Calculated properties

r2SCAN meta-GGA gives MgNb2O6 [Pbcn] a lattice thermal conductivity along a at 300 K by the Boltzmann equation in r2SCAN of 5.25 W/(m K), a lattice thermal conductivity along b at 300 K by the Boltzmann equation in r2SCAN of 4.95 W/(m K), a lattice thermal conductivity along c at 300 K by the Boltzmann equation in r2SCAN of 8.18 W/(m K), a free path beyond which half of the heat is carried at 300 K by the Boltzmann equation in r2SCAN of 36.4 nm, a mean lattice thermal conductivity with one isotope of each element at 300 K by the Boltzmann equation in r2SCAN of 6.17 W/(m K) and a share of the heat-carrying phonons' scattering that is by four-phonon collisions at 300 K by the Boltzmann equation in r2SCAN of 3.3 %.

r²SCAN+rVV10 predicts that Mg₈CuAg₇Sb₈ [F4̄3m] (remark: without scattering by electrons; metallic, and in good metals electrons carry most of the heat; the lattice part leaves out scattering by electrons, so may be too high) has a lattice thermal conductivity along a at 300 K by the Boltzmann equation in r2SCAN of 2.53 W/(m K), a lattice thermal conductivity along b at 300 K by the Boltzmann equation in r2SCAN of 2.53 W/(m K), a lattice thermal conductivity along c at 300 K by the Boltzmann equation in r2SCAN of 2.53 W/(m K), a mean lattice thermal conductivity with one isotope of each element at 300 K by the Boltzmann equation in r2SCAN of 2.54 W/(m K) and a lattice thermal conductivity in its best direction at 300 K by the Boltzmann equation in r2SCAN of 2.53 W/(m K).

r2SCAN meta-GGA predicts that Mg₂CdZn₂S₅ [I4̄m2] has a lattice thermal conductivity along a at 300 K by the Boltzmann equation in r2SCAN of 10.74 W/(m K), a lattice thermal conductivity along b at 300 K by the Boltzmann equation in r2SCAN of 10.74 W/(m K), a lattice thermal conductivity along c at 300 K by the Boltzmann equation in r2SCAN of 6.42 W/(m K), a free path beyond which half of the heat is carried at 300 K by the Boltzmann equation in r2SCAN of 92.2 nm, a mean lattice thermal conductivity with one isotope of each element at 300 K by the Boltzmann equation in r2SCAN of 9.61 W/(m K) and a share of the heat-carrying phonons' scattering that is by four-phonon collisions at 300 K by the Boltzmann equation in r2SCAN of 12.6 %.

r²SCAN+rVV10 predicts that Ba₂CeS₄ [Pbam] has a lattice thermal conductivity along a at 300 K by the Boltzmann equation in r2SCAN of 3.04 W/(m K), a lattice thermal conductivity along b at 300 K by the Boltzmann equation in r2SCAN of 3.17 W/(m K), a lattice thermal conductivity along c at 300 K by the Boltzmann equation in r2SCAN of 5.12 W/(m K), a free path beyond which half of the heat is carried at 300 K by the Boltzmann equation in r2SCAN of 40.8 nm, a mean lattice thermal conductivity with one isotope of each element at 300 K by the Boltzmann equation in r2SCAN of 3.80 W/(m K) and a share of the heat-carrying phonons' scattering that is by four-phonon collisions at 300 K by the Boltzmann equation in r2SCAN of 7.1 %.

r²SCAN+rVV10 predicts that Cd5Te4S [R3m] has a lattice thermal conductivity along a at 300 K by the Boltzmann equation in r2SCAN of 3.23 W/(m K), a lattice thermal conductivity along b at 300 K by the Boltzmann equation in r2SCAN of 3.23 W/(m K), a lattice thermal conductivity along c at 300 K by the Boltzmann equation in r2SCAN of 2.91 W/(m K), a free path beyond which half of the heat is carried at 300 K by the Boltzmann equation in r2SCAN of 109.4 nm, a mean lattice thermal conductivity with one isotope of each element at 300 K by the Boltzmann equation in r2SCAN of 3.16 W/(m K) and a share of the heat-carrying phonons' scattering that is by four-phonon collisions at 300 K by the Boltzmann equation in r2SCAN of 33.6 %.

r2SCAN meta-GGA predicts that orthorhombic perovskite LaScO₃ has a lattice thermal conductivity along a at 300 K by the Boltzmann equation in r2SCAN of 4.73 W/(m K), a lattice thermal conductivity along b at 300 K by the Boltzmann equation in r2SCAN of 5.24 W/(m K), a lattice thermal conductivity along c at 300 K by the Boltzmann equation in r2SCAN of 5.54 W/(m K), a free path beyond which half of the heat is carried at 300 K by the Boltzmann equation in r2SCAN of 72.4 nm, a mean lattice thermal conductivity with one isotope of each element at 300 K by the Boltzmann equation in r2SCAN of 5.18 W/(m K) and a share of the heat-carrying phonons' scattering that is by four-phonon collisions at 300 K by the Boltzmann equation in r2SCAN of 7.0 %.

r2SCAN meta-GGA predicts that Cs₂Sr₂SbAsO₆ [P3] has a lattice thermal conductivity along a at 300 K by the Boltzmann equation in r2SCAN of 1.69 W/(m K), a lattice thermal conductivity along b at 300 K by the Boltzmann equation in r2SCAN of 1.69 W/(m K), a lattice thermal conductivity along c at 300 K by the Boltzmann equation in r2SCAN of 0.59 W/(m K), a free path beyond which half of the heat is carried at 300 K by the Boltzmann equation in r2SCAN of 18.2 nm, a mean lattice thermal conductivity with one isotope of each element at 300 K by the Boltzmann equation in r2SCAN of 1.32 W/(m K) and a share of the heat-carrying phonons' scattering that is by four-phonon collisions at 300 K by the Boltzmann equation in r2SCAN of 10.9 %.

r²SCAN+rVV10 gives ordered Cd₀.₅Zn₀.₅Sb₂ [P2₁/c] a lattice thermal conductivity along a at 300 K by the Boltzmann equation in r2SCAN of 3.64 W/(m K), a lattice thermal conductivity along b at 300 K by the Boltzmann equation in r2SCAN of 3.69 W/(m K), a lattice thermal conductivity along c at 300 K by the Boltzmann equation in r2SCAN of 5.07 W/(m K), a free path beyond which half of the heat is carried at 300 K by the Boltzmann equation in r2SCAN of 155.8 nm, a mean lattice thermal conductivity with one isotope of each element at 300 K by the Boltzmann equation in r2SCAN of 4.14 W/(m K) and a share of the heat-carrying phonons' scattering that is by four-phonon collisions at 300 K by the Boltzmann equation in r2SCAN of 12.1 %.

r2SCAN meta-GGA predicts that AgCuGa₂O₄ [P6̄m2] has a lattice thermal conductivity along a at 300 K by the Boltzmann equation in r2SCAN of 19.59 W/(m K), a lattice thermal conductivity along b at 300 K by the Boltzmann equation in r2SCAN of 19.59 W/(m K), a lattice thermal conductivity along c at 300 K by the Boltzmann equation in r2SCAN of 27.65 W/(m K), a free path beyond which half of the heat is carried at 300 K by the Boltzmann equation in r2SCAN of 65.0 nm, a mean lattice thermal conductivity with one isotope of each element at 300 K by the Boltzmann equation in r2SCAN of 22.72 W/(m K) and a share of the heat-carrying phonons' scattering that is by four-phonon collisions at 300 K by the Boltzmann equation in r2SCAN of 10.0 %.

r2SCAN meta-GGA predicts that Li₆C₃Cl₂ [Pbca] has a lattice thermal conductivity along a at 300 K by the Boltzmann equation in r2SCAN of 1.83 W/(m K), a lattice thermal conductivity along b at 300 K by the Boltzmann equation in r2SCAN of 1.84 W/(m K), a lattice thermal conductivity along c at 300 K by the Boltzmann equation in r2SCAN of 1.86 W/(m K), a free path beyond which half of the heat is carried at 300 K by the Boltzmann equation in r2SCAN of 12.4 nm, a mean lattice thermal conductivity with one isotope of each element at 300 K by the Boltzmann equation in r2SCAN of 1.87 W/(m K) and a share of the heat-carrying phonons' scattering that is by four-phonon collisions at 300 K by the Boltzmann equation in r2SCAN of 11.5 %.

r2SCAN meta-GGA gives BeO [P4₂/mnm] a lattice thermal conductivity along a at 300 K by the Boltzmann equation in r2SCAN of 160.80 W/(m K), a lattice thermal conductivity along b at 300 K by the Boltzmann equation in r2SCAN of 160.80 W/(m K), a lattice thermal conductivity along c at 300 K by the Boltzmann equation in r2SCAN of 296.65 W/(m K), a free path beyond which half of the heat is carried at 300 K by the Boltzmann equation in r2SCAN of 106.7 nm, a mean lattice thermal conductivity with one isotope of each element at 300 K by the Boltzmann equation in r2SCAN of 207.76 W/(m K) and a share of the heat-carrying phonons' scattering that is by four-phonon collisions at 300 K by the Boltzmann equation in r2SCAN of 4.3 %. In experiments on BeO (P63mc), the thermal conductivity is 270 W/(m K) (substrate ceramic). In experiments on BeO (bromellite, P63mc), the thermal conductivity is 370 W/(m K) (in the basal plane).

r2SCAN meta-GGA predicts that LiMoO₂ [P1̄] has a lattice thermal conductivity along a at 300 K by the Boltzmann equation in r2SCAN of 4.77 W/(m K), a lattice thermal conductivity along b at 300 K by the Boltzmann equation in r2SCAN of 11.96 W/(m K), a lattice thermal conductivity along c at 300 K by the Boltzmann equation in r2SCAN of 9.82 W/(m K), a free path beyond which half of the heat is carried at 300 K by the Boltzmann equation in r2SCAN of 31.4 nm, a mean lattice thermal conductivity with one isotope of each element at 300 K by the Boltzmann equation in r2SCAN of 8.64 W/(m K) and a share of the heat-carrying phonons' scattering that is by four-phonon collisions at 300 K by the Boltzmann equation in r2SCAN of 15.0 %.

r2SCAN meta-GGA gives TmHO [P2₁/c] a lattice thermal conductivity along a at 300 K by the Boltzmann equation in r2SCAN of 14.19 W/(m K), a lattice thermal conductivity along b at 300 K by the Boltzmann equation in r2SCAN of 25.15 W/(m K), a lattice thermal conductivity along c at 300 K by the Boltzmann equation in r2SCAN of 28.55 W/(m K), a free path beyond which half of the heat is carried at 300 K by the Boltzmann equation in r2SCAN of 98.3 nm, a mean lattice thermal conductivity with one isotope of each element at 300 K by the Boltzmann equation in r2SCAN of 22.91 W/(m K) and a share of the heat-carrying phonons' scattering that is by four-phonon collisions at 300 K by the Boltzmann equation in r2SCAN of 3.1 %.